Relaxed structures from a DFT study of interstitial B at the Si core of the Frank partial of vacancy type in SiC (P63mc)

They can include metastable forms and reference structures, such as a clean host or a free molecule. Learned potentials proposed many of the starting structures, and made any amorphous part.

The defect in the dipole's cell (BC360Si360, charge -1), relaxed in r2SCAN:
721
Lattice="15.9459 -19.0004 0.0069 16.0182 19.0004 0.1043 0 0 12.3107" pbc="T T T"
C 14.19 -6.488 0.041
Si 24.797 -8.026 0.07
C 19.477 -6.551 0.055
C 24.793 -6.15 0.076
Si 15.975 -5.932 0.053
C 16.018 -4.063 0.079
C 10.703 -3.708 0.058
Si 17.78 -3.443 0.074
Si 12.542 -3.336 0.085
C 17.848 -1.573 0.09
Si 16.115 -0.935 0.116
C 16.103 0.929 0.142
Si 24.417 1.27 0.104
Si 19.492 1.539 0.08
C 8.986 2.867 0.112
C 14.29 3.412 0.139
C 19.486 3.413 0.101
Si 10.732 3.75 0.141
Si 21.253 3.967 0.089
Si 16.033 4.054 0.123
C 10.689 5.609 0.107
Si 7.121 5.75 0.063
C 21.282 5.835 0.093
C 16.013 5.928 0.105
Si 12.459 6.379 0.106
Si 17.779 6.562 0.099
C 7.131 7.659 0.063
C 12.468 8.259 0.091
C 17.772 8.457 0.086
Si 10.661 8.69 0.083
Si 15.996 9.075 0.086
C 10.661 10.574 0.07
C 12.682 -1.51 0.159
Si 10.973 -0.868 0.215
Si 14.376 1.551 0.174
C 11.035 0.92 0.273
Si 9.216 1.025 0.386
Si 6.353 0.228 1.224
C 7.994 -3.322 1.407
Si 4.456 -2.309 1.428
C 4.493 -0.359 1.356
Si 22.164 1.465 1.403
C 16.792 -16.752 1.489
C 18.625 -14.199 1.526
C 13.245 -14.033 1.522
Si 15.039 -13.487 1.526
Si 20.411 -13.517 1.549
C 15.048 -11.568 1.547
C 9.735 -11.103 1.53
Si 13.29 -10.822 1.542
C 7.945 -8.394 1.509
Si 11.513 -8.149 1.541
C 6.163 -5.681 1.483
Si 7.967 -5.229 1.466
C 2.628 -2.905 1.46
Si 0.793 0.323 1.453
C 6.35 2.286 1.48
Si 2.669 2.878 1.48
C 20.406 -11.586 1.573
Si 18.611 -10.995 1.561
C 18.599 -9.095 1.576
C 13.267 -8.929 1.555
C 23.925 -8.739 1.604
Si 16.828 -8.459 1.571
Si 22.118 -8.299 1.593
C 16.837 -6.572 1.59
C 22.114 -6.43 1.602
C 11.516 -6.266 1.554
Si 18.601 -5.945 1.595
Si 13.334 -5.832 1.582
Si 23.855 -5.685 1.613
C 18.628 -4.079 1.61
C 13.39 -3.983 1.62
C 23.821 -3.852 1.625
Si 15.174 -3.419 1.623
Si 20.374 -3.434 1.587
Si 9.812 -3.012 1.6
Si 25.489 -2.954 1.61
C 29.112 -2.93 1.603
C 20.448 -1.595 1.565
Si 24.246 -1.066 1.575
Si 18.704 -0.941 1.62
C 30.905 -0.305 1.585
C 25.322 0.46 1.596
Si 27.214 0.534 1.601
C 27.387 2.527 1.614
Si 29.199 3.029 1.611
Si 8.037 3.311 1.626
C 22.112 3.315 1.615
Si 23.896 3.773 1.617
Si 18.656 4.038 1.649
C 8.031 5.222 1.614
C 23.942 5.63 1.627
C 13.372 5.844 1.648
C 18.649 5.917 1.64
Si 25.761 5.995 1.625
Si 9.778 6.103 1.638
Si 15.129 6.535 1.641
Si 20.432 6.474 1.64
C 9.798 7.988 1.624
Si 7.984 8.382 1.604
C 15.124 8.423 1.627
C 20.424 8.368 1.626
Si 23.996 8.711 1.622
Si 13.331 8.946 1.626
Si 18.663 9.063 1.622
C 13.319 10.846 1.613
C 18.645 10.967 1.609
Si 11.511 11.31 1.608
Si 22.203 11.405 1.607
Si 16.861 11.629 1.609
C 11.495 13.226 1.603
C 16.842 13.552 1.597
Si 13.218 14.095 1.601
Si 18.639 14.169 1.587
Si 14.974 16.757 1.586
C 15.266 -1.555 1.659
Si 13.541 -0.915 1.694
C 13.557 0.927 1.725
C 18.686 0.92 1.652
Si 16.955 1.556 1.672
C 11.676 3.324 1.69
C 16.899 3.434 1.661
Si 13.409 3.992 1.675
C 9.943 -1.179 1.784
Si 11.82 1.509 1.786
C 8.758 -0.07 2.036
C 7.279 -0.564 2.607
Si 7.177 -2.514 2.901
Si 3.567 0.304 2.93
C 21.276 0.837 2.913
C 14.059 -16.687 3.04
Si 15.883 -16.096 3.036
Si 8.847 -7.855 3.047
C 8.83 -5.954 3.023
Si 5.312 -4.954 3.014
C 5.344 -3.007 2.976
C 1.724 -0.325 2.978
C 3.591 2.237 3.009
Si 5.406 2.909 3.029
C 15.925 -14.17 3.06
Si 17.72 -13.555 3.068
Si 12.394 -13.294 3.064
C 17.723 -11.635 3.094
C 12.392 -11.379 3.079
Si 15.947 -10.968 3.09
Si 21.267 -10.881 3.12
Si 10.641 -10.572 3.07
C 15.936 -9.073 3.106
C 21.253 -8.992 3.126
C 10.602 -8.678 3.075
Si 14.178 -8.364 3.099
Si 19.473 -8.432 3.12
Si 24.797 -8.026 3.144
C 14.192 -6.487 3.119
C 19.478 -6.543 3.134
C 24.797 -6.152 3.145
Si 15.977 -5.93 3.131
Si 21.232 -5.857 3.139
Si 10.657 -5.573 3.093
Si 26.522 -5.249 3.148
C 21.239 -3.981 3.146
C 10.703 -3.708 3.135
C 26.489 -3.318 3.148
Si 28.166 -2.317 3.144
Si 21.235 -0.968 3.093
C 28.094 -0.262 3.142
Si 29.976 0.358 3.132
Si 24.589 1.244 3.139
C 5.388 4.873 3.08
Si 7.12 5.751 3.14
C 7.13 7.66 3.14
C 10.662 10.574 3.147
C 21.305 10.836 3.148
Si 14.176 11.556 3.15
Si 19.541 11.578 3.145
C 14.148 13.496 3.141
C 19.528 13.501 3.129
Si 15.93 14.187 3.135
C 15.906 16.116 3.123
Si 17.729 16.749 3.104
C 16.023 -4.061 3.157
Si 17.786 -3.44 3.155
Si 12.542 -3.336 3.163
Si 22.965 -3.275 3.162
C 17.864 -1.569 3.172
C 12.682 -1.511 3.236
C 23.155 -1.273 3.152
Si 16.124 -0.937 3.195
C 16.118 0.927 3.215
Si 19.595 1.53 3.174
Si 14.385 1.55 3.249
C 8.986 2.867 3.19
C 24.723 3.079 3.162
Si 26.566 3.331 3.157
C 14.293 3.411 3.215
C 19.515 3.397 3.187
Si 10.731 3.75 3.218
Si 21.295 3.896 3.194
Si 16.037 4.053 3.198
C 26.616 5.252 3.164
C 10.689 5.61 3.184
C 21.299 5.791 3.18
C 16.013 5.927 3.181
Si 23.087 6.306 3.165
Si 12.459 6.38 3.183
Si 17.779 6.559 3.174
C 23.081 8.188 3.161
C 12.468 8.259 3.168
C 17.771 8.455 3.162
Si 10.66 8.691 3.161
Si 21.327 8.94 3.159
Si 15.996 9.075 3.163
C 15.976 10.979 3.15
Si 10.973 -0.869 3.292
C 11.034 0.92 3.35
B 22.751 0.549 3.472
Si 9.216 1.025 3.463
Si 6.352 0.228 4.302
C 4.492 -0.359 4.434
Si 7.967 -5.229 4.543
C 7.994 -3.322 4.484
C 2.628 -2.905 4.538
Si 4.456 -2.309 4.505
Si 0.795 0.324 4.532
C 16.793 -16.752 4.568
C 18.625 -14.199 4.604
C 13.251 -14.028 4.599
Si 15.044 -13.484 4.603
Si 20.411 -13.516 4.626
C 15.051 -11.565 4.624
C 9.738 -11.097 4.607
Si 18.611 -10.994 4.639
Si 13.293 -10.817 4.62
C 13.268 -8.926 4.632
Si 16.829 -8.456 4.65
C 7.946 -8.393 4.586
Si 11.513 -8.147 4.619
C 11.516 -6.265 4.632
C 6.163 -5.681 4.56
C 6.35 2.286 4.557
Si 2.67 2.878 4.558
C 20.406 -11.585 4.65
C 18.599 -9.094 4.653
C 23.925 -8.738 4.679
Si 22.118 -8.297 4.668
C 16.841 -6.567 4.668
C 22.115 -6.427 4.676
Si 18.606 -5.936 4.676
Si 13.335 -5.832 4.66
Si 23.859 -5.687 4.679
C 18.638 -4.064 4.692
C 13.391 -3.983 4.697
C 23.829 -3.856 4.683
Si 15.175 -3.418 4.701
Si 20.383 -3.4 4.695
Si 9.812 -3.012 4.678
Si 25.491 -2.952 4.686
C 29.113 -2.929 4.682
C 15.267 -1.555 4.734
C 20.482 -1.534 4.695
Si 24.252 -1.052 4.735
Si 18.717 -0.933 4.715
C 30.908 -0.304 4.666
C 25.344 0.473 4.706
Si 27.23 0.539 4.692
C 18.714 0.924 4.72
Si 16.968 1.558 4.739
C 27.398 2.537 4.695
Si 29.208 3.034 4.689
Si 8.037 3.311 4.704
C 16.902 3.435 4.734
Si 23.925 3.786 4.717
Si 13.409 3.992 4.75
Si 18.657 4.038 4.722
C 8.031 5.223 4.691
C 23.949 5.637 4.702
C 13.372 5.844 4.724
C 18.649 5.917 4.711
Si 25.77 6.003 4.707
Si 9.778 6.103 4.715
Si 15.129 6.535 4.717
Si 20.432 6.477 4.705
C 9.798 7.989 4.702
Si 7.984 8.382 4.681
C 15.124 8.423 4.703
C 20.424 8.37 4.696
Si 23.997 8.713 4.699
Si 13.331 8.946 4.704
Si 18.662 9.064 4.697
C 13.319 10.846 4.69
C 18.645 10.967 4.686
Si 11.511 11.31 4.686
Si 22.203 11.406 4.684
Si 16.861 11.629 4.686
C 11.495 13.226 4.68
C 16.842 13.552 4.675
Si 13.219 14.096 4.679
Si 18.639 14.169 4.665
Si 14.976 16.758 4.664
Si 13.542 -0.915 4.77
C 13.557 0.927 4.796
C 11.676 3.324 4.766
C 22.15 3.268 4.762
C 9.943 -1.179 4.861
Si 11.821 1.509 4.861
C 8.757 -0.07 5.113
Si 22.443 1.455 5.196
C 7.279 -0.564 5.685
Si 7.177 -2.514 5.979
Si 3.567 0.304 6.009
C 14.058 -16.687 6.121
Si 15.883 -16.096 6.115
C 15.924 -14.17 6.139
Si 17.72 -13.555 6.147
Si 12.403 -13.283 6.142
Si 10.643 -10.57 6.149
Si 8.847 -7.855 6.124
C 8.83 -5.954 6.1
Si 5.311 -4.953 6.092
C 5.344 -3.007 6.053
C 1.723 -0.326 6.058
C 3.591 2.237 6.087
Si 5.406 2.909 6.106
C 17.723 -11.635 6.172
C 12.398 -11.371 6.157
Si 15.947 -10.967 6.168
Si 21.267 -10.881 6.197
C 15.936 -9.072 6.183
C 21.253 -8.992 6.202
C 10.602 -8.677 6.153
Si 14.178 -8.364 6.178
Si 19.473 -8.432 6.197
Si 24.797 -8.026 6.219
C 14.192 -6.487 6.197
C 19.478 -6.545 6.212
C 24.795 -6.151 6.217
Si 15.977 -5.93 6.21
Si 21.233 -5.859 6.217
Si 10.657 -5.573 6.17
Si 26.519 -5.248 6.226
C 16.022 -4.06 6.235
C 21.246 -3.993 6.227
C 10.703 -3.708 6.213
Si 17.785 -3.438 6.235
Si 12.542 -3.336 6.24
Si 22.986 -3.298 6.237
C 26.486 -3.319 6.226
Si 28.163 -2.319 6.222
C 17.86 -1.568 6.25
C 23.151 -1.409 6.24
C 28.091 -0.263 6.225
Si 29.973 0.358 6.213
Si 24.554 1.309 6.243
Si 26.588 3.354 6.244
C 5.388 4.873 6.157
C 26.634 5.274 6.242
Si 7.12 5.751 6.218
C 21.288 5.827 6.247
Si 23.087 6.314 6.243
Si 17.778 6.562 6.248
C 7.13 7.659 6.217
C 23.082 8.194 6.237
C 12.468 8.259 6.245
C 17.771 8.456 6.237
Si 10.661 8.69 6.239
Si 21.326 8.942 6.233
Si 15.995 9.075 6.239
C 10.662 10.573 6.225
C 21.305 10.837 6.224
C 15.976 10.98 6.228
Si 14.176 11.556 6.227
Si 19.54 11.578 6.222
C 14.148 13.497 6.219
C 19.528 13.501 6.206
Si 15.93 14.188 6.213
C 15.905 16.116 6.202
Si 17.728 16.749 6.182
C 12.682 -1.51 6.312
Si 16.123 -0.934 6.27
Si 21.342 -0.915 6.26
C 16.114 0.929 6.28
Si 19.523 1.544 6.284
Si 14.382 1.551 6.319
C 8.986 2.867 6.267
C 24.774 3.139 6.26
C 14.291 3.411 6.29
C 19.499 3.413 6.265
Si 10.731 3.75 6.294
Si 21.27 3.957 6.271
Si 16.034 4.054 6.272
C 10.689 5.609 6.261
C 16.013 5.928 6.256
Si 12.459 6.379 6.26
Si 10.973 -0.868 6.369
C 11.034 0.92 6.425
C 21.215 0.888 6.391
Si 9.216 1.025 6.54
Si 6.353 0.228 7.379
C 4.493 -0.359 7.511
C 16.792 -16.752 7.647
C 6.163 -5.68 7.637
Si 7.967 -5.229 7.621
C 7.994 -3.321 7.562
C 2.628 -2.905 7.616
Si 4.456 -2.309 7.583
Si 0.792 0.323 7.611
C 6.35 2.286 7.635
Si 2.669 2.877 7.636
C 18.625 -14.199 7.682
C 13.247 -14.032 7.678
Si 15.041 -13.486 7.683
Si 20.411 -13.517 7.704
C 15.05 -11.567 7.703
C 20.406 -11.586 7.728
C 9.737 -11.097 7.685
Si 18.611 -10.995 7.717
Si 13.293 -10.818 7.7
C 18.599 -9.096 7.731
C 13.268 -8.926 7.712
Si 16.829 -8.457 7.728
C 7.945 -8.392 7.664
Si 22.119 -8.302 7.746
Si 11.513 -8.147 7.698
C 16.839 -6.569 7.746
C 11.516 -6.265 7.71
Si 13.335 -5.831 7.738
C 30.903 -0.305 7.745
Si 18.639 14.169 7.743
Si 14.973 16.757 7.742
C 23.926 -8.74 7.757
C 22.116 -6.435 7.753
Si 18.604 -5.939 7.753
Si 23.863 -5.7 7.762
C 18.635 -4.07 7.769
C 13.39 -3.982 7.775
C 23.838 -3.884 7.768
Si 15.174 -3.418 7.778
Si 20.384 -3.411 7.773
Si 9.812 -3.012 7.755
Si 25.483 -2.949 7.769
C 29.11 -2.93 7.76
C 15.265 -1.554 7.809
C 20.467 -1.563 7.78
Si 24.211 -1.064 7.782
Si 13.54 -0.914 7.846
Si 18.714 -0.937 7.792
C 25.28 0.474 7.778
Si 27.191 0.536 7.766
C 18.648 0.923 7.805
Si 16.931 1.559 7.822
C 27.389 2.528 7.776
Si 29.201 3.028 7.77
Si 8.037 3.311 7.781
C 11.675 3.324 7.843
C 22.107 3.342 7.81
C 16.889 3.437 7.812
Si 23.899 3.79 7.792
Si 13.408 3.992 7.826
Si 18.642 4.048 7.801
C 8.032 5.222 7.769
C 23.943 5.645 7.781
C 13.372 5.844 7.801
C 18.643 5.926 7.789
Si 25.765 6.002 7.783
Si 9.779 6.103 7.793
Si 15.129 6.536 7.794
Si 20.424 6.493 7.783
C 9.799 7.987 7.779
Si 7.985 8.381 7.759
C 15.125 8.423 7.781
C 20.421 8.38 7.773
Si 23.997 8.715 7.777
Si 13.331 8.945 7.781
Si 18.66 9.068 7.774
C 13.319 10.846 7.768
C 18.643 10.97 7.763
Si 11.51 11.309 7.763
Si 22.202 11.406 7.762
Si 16.86 11.63 7.764
C 11.493 13.224 7.758
C 16.842 13.553 7.753
Si 13.217 14.095 7.757
C 9.944 -1.179 7.939
C 13.555 0.928 7.87
Si 11.819 1.509 7.936
Si 22.162 1.474 7.927
C 8.758 -0.07 8.191
C 7.279 -0.563 8.763
C 5.344 -3.007 9.131
Si 7.177 -2.514 9.057
C 1.723 -0.326 9.135
Si 3.566 0.304 9.086
C 14.054 -16.69 9.199
Si 15.88 -16.099 9.193
C 15.923 -14.172 9.217
Si 17.718 -13.556 9.225
Si 12.388 -13.298 9.219
C 17.722 -11.636 9.25
C 12.39 -11.381 9.234
Si 15.946 -10.969 9.246
Si 10.64 -10.572 9.227
C 10.601 -8.678 9.231
Si 8.846 -7.855 9.203
C 8.83 -5.954 9.178
Si 10.657 -5.573 9.248
Si 5.311 -4.954 9.17
C 3.591 2.237 9.165
Si 5.406 2.908 9.184
C 5.388 4.873 9.235
Si 21.268 -10.883 9.274
C 15.936 -9.074 9.261
C 21.253 -8.996 9.28
Si 14.177 -8.365 9.256
Si 19.473 -8.435 9.275
Si 24.8 -8.033 9.299
C 14.191 -6.487 9.275
C 19.478 -6.55 9.289
C 24.799 -6.163 9.3
Si 15.976 -5.93 9.287
Si 21.234 -5.868 9.294
Si 26.517 -5.25 9.304
C 16.02 -4.061 9.312
C 21.246 -4.009 9.303
C 10.703 -3.708 9.29
Si 17.783 -3.441 9.31
Si 12.542 -3.335 9.317
Si 22.981 -3.305 9.307
C 26.485 -3.325 9.305
Si 28.154 -2.321 9.299
C 17.852 -1.571 9.326
C 23.131 -1.417 9.31
Si 16.116 -0.934 9.348
Si 21.325 -0.908 9.318
C 28.066 -0.267 9.3
Si 29.96 0.357 9.289
Si 24.385 1.271 9.3
Si 19.48 1.544 9.348
C 8.987 2.867 9.345
C 24.71 3.097 9.324
Si 26.543 3.316 9.317
C 19.482 3.419 9.339
Si 21.251 3.977 9.336
C 26.611 5.247 9.319
C 10.69 5.609 9.339
Si 7.121 5.75 9.296
C 21.279 5.844 9.324
C 16.01 5.93 9.335
Si 23.081 6.318 9.321
Si 12.461 6.378 9.338
Si 17.775 6.566 9.328
C 7.131 7.659 9.296
C 23.08 8.198 9.316
C 12.47 8.257 9.323
C 17.771 8.459 9.316
Si 10.663 8.688 9.316
Si 21.325 8.944 9.313
Si 15.995 9.076 9.317
C 10.664 10.569 9.302
C 21.304 10.839 9.302
C 15.975 10.98 9.306
Si 14.175 11.556 9.305
Si 19.539 11.579 9.3
C 14.147 13.496 9.297
C 19.528 13.501 9.284
Si 15.929 14.188 9.291
C 15.904 16.116 9.279
Si 17.728 16.749 9.26
C 12.682 -1.509 9.389
Si 10.973 -0.868 9.447
C 16.092 0.929 9.364
C 21.167 0.905 9.358
Si 14.369 1.551 9.4
C 14.286 3.412 9.369
Si 10.732 3.749 9.372
Si 16.028 4.056 9.351
C 11.036 0.921 9.504
Si 9.217 1.025 9.618
Si 6.353 0.228 10.457
C 7.995 -3.322 10.64
C 4.493 -0.359 10.589
C 16.791 -16.753 10.724
C 7.945 -8.393 10.742
C 6.163 -5.681 10.716
Si 7.967 -5.23 10.699
C 2.628 -2.905 10.694
Si 4.456 -2.309 10.661
Si 0.791 0.323 10.687
C 6.351 2.286 10.713
Si 2.668 2.877 10.713
C 18.624 -14.2 10.759
C 13.241 -14.037 10.755
Si 15.036 -13.489 10.759
Si 20.411 -13.517 10.782
C 15.047 -11.569 10.78
C 20.406 -11.587 10.806
C 9.735 -11.102 10.762
Si 18.611 -10.997 10.794
Si 13.289 -10.823 10.776
C 18.598 -9.098 10.808
C 13.266 -8.929 10.788
C 23.927 -8.741 10.837
Si 16.828 -8.458 10.805
Si 22.12 -8.306 10.823
Si 11.513 -8.149 10.775
C 16.838 -6.57 10.823
C 22.117 -6.442 10.83
C 11.515 -6.266 10.788
Si 18.604 -5.941 10.829
Si 13.334 -5.832 10.815
Si 23.862 -5.702 10.838
C 18.633 -4.073 10.845
C 23.836 -3.888 10.843
Si 20.383 -3.416 10.838
Si 9.812 -3.012 10.833
Si 25.479 -2.948 10.841
C 29.108 -2.93 10.837
C 20.46 -1.567 10.841
Si 24.199 -1.066 10.842
C 30.9 -0.306 10.819
Si 27.167 0.529 10.843
Si 22.157 1.481 10.813
C 27.376 2.519 10.849
Si 29.191 3.023 10.845
C 8.032 5.222 10.846
Si 7.986 8.38 10.838
C 13.319 10.845 10.846
C 18.643 10.97 10.842
Si 11.51 11.309 10.841
Si 22.202 11.405 10.841
Si 16.86 11.63 10.842
C 11.493 13.223 10.836
C 16.842 13.553 10.83
Si 13.216 14.095 10.835
Si 18.639 14.169 10.821
Si 14.971 16.756 10.819
C 13.389 -3.983 10.852
Si 15.172 -3.418 10.855
C 15.262 -1.555 10.889
Si 13.539 -0.913 10.926
Si 18.706 -0.94 10.862
C 25.245 0.475 10.852
C 18.625 0.919 10.876
Si 16.918 1.559 10.899
Si 8.037 3.31 10.859
C 11.675 3.324 10.923
C 16.885 3.438 10.891
C 22.09 3.353 10.863
Si 23.881 3.779 10.858
Si 13.408 3.992 10.908
Si 18.638 4.05 10.878
C 23.938 5.638 10.858
C 13.372 5.844 10.881
C 18.642 5.927 10.869
Si 25.758 5.995 10.86
Si 9.78 6.102 10.871
Si 15.129 6.536 10.874
Si 20.422 6.495 10.864
C 9.8 7.986 10.857
C 15.125 8.423 10.86
C 20.42 8.381 10.854
Si 23.997 8.713 10.855
Si 13.332 8.945 10.859
Si 18.66 9.069 10.854
C 9.944 -1.178 11.017
C 13.554 0.928 10.956
Si 11.819 1.509 11.018
C 8.759 -0.069 11.269
C 7.28 -0.563 11.84
Si 7.177 -2.514 12.135
Si 5.311 -4.954 12.248
C 5.344 -3.007 12.209
C 1.723 -0.326 12.211
Si 3.566 0.304 12.163
C 3.591 2.237 12.242
C 14.052 -16.69 12.274
Si 15.879 -16.098 12.269
C 15.922 -14.172 12.293
Si 17.718 -13.556 12.302
Si 12.388 -13.298 12.296
C 17.722 -11.636 12.327
C 12.39 -11.382 12.312
Si 15.946 -10.97 12.322
Si 10.639 -10.574 12.303
C 15.936 -9.075 12.338
C 10.601 -8.68 12.309
Si 14.177 -8.366 12.332
Si 8.846 -7.856 12.28
C 8.83 -5.954 12.256
Si 10.657 -5.573 12.326
C 21.183 0.899 12.29
Si 5.406 2.908 12.262
C 5.388 4.873 12.313
Si 17.728 16.749 12.337
Si 21.268 -10.882 12.353
C 21.254 -8.994 12.359
Si 19.473 -8.436 12.352
Si 21.234 -5.872 12.366
Si 26.518 -5.249 12.381
C 21.247 -4.014 12.371
Si 22.978 -3.303 12.375
C 26.484 -3.323 12.38
Si 28.158 -2.32 12.377
C 23.135 -1.417 12.38
Si 21.329 -0.912 12.354
C 28.079 -0.267 12.373
Si 29.965 0.356 12.363
C 24.717 3.098 12.39
Si 26.548 3.319 12.386
C 26.613 5.248 12.397
Si 23.083 6.311 12.398
C 23.081 8.193 12.394
Si 21.325 8.939 12.394
C 21.304 10.836 12.382
C 15.976 10.979 12.384
Si 14.176 11.555 12.383
Si 19.54 11.578 12.379
C 14.148 13.496 12.374
C 19.528 13.501 12.362
Si 15.929 14.187 12.368
C 15.905 16.116 12.356
